{"compound": "Zr₂BSe(101̄7) surface", "space_group": "R3̄m, #166", "method": "r²SCAN", "surface energy [J/m²]": 1.35}
{"compound": "AgMgF₅(100) surface", "space_group": "P1̄, #2", "method": "r²SCAN", "surface energy [J/m²]": 0.34}
{"compound": "Ta13Nb2", "space_group": "P42/mnm", "system": "(110) surface", "method": "r²SCAN", "surface energy [J/m²]": 2.69}
{"compound": "Ba3(AsO4)2", "space_group": "R-3m", "system": "(01-15) surface", "method": "r²SCAN", "surface energy [J/m²]": 0.65}